## ScTiAl6 [Fm-3m]
hybrid DFT (HSE06) results
remark: doubtful: it includes the strain energy of another functional's geometry
energy of mixing from TiAl3 and ScAl3 in the Pm-3m structure: 11.65 meV/atom